HfVI6 (C2/m), +1.5% biaxial strain in the (0001) plane
functional: mBEEF
largest spin moment on one atom: 2.565 μB